## NiO(OH) (nickel(III) oxyhydroxide) (Cm)
HSE06 results
calculated band gap: 1.7 eV
experiment: NiO(OH) (phase not stated): optical gap = 1.75 eV (approximate, n-type, charged electrode material, optical absorption)

## HgZnS2 (Pna21)
HSE06 results
calculated band gap: 1.8 eV

## Tc2ZnSi3 (Amm2)
HSE06 results
calculated band gap: 0.8 eV

## KBa2Nb2MoO9 (P-3m1)
HSE06 results
calculated band gap: 1.0 eV

## Y3O3TeCl (P4/nmm)
r2SCAN+rVV10 results
calculated band gap: 1.4 eV

## Sr2LaCoO5 (P21/m)
r2SCAN+U results
calculated band gap: 1.4 eV

## Cs4AgCu4ZnHf2F24 (C2/m)
r2SCAN+U results
calculated band gap: 1.4 eV

## TiW2O7 (P-1)
HSE06+D3 results
calculated band gap: 0.2 eV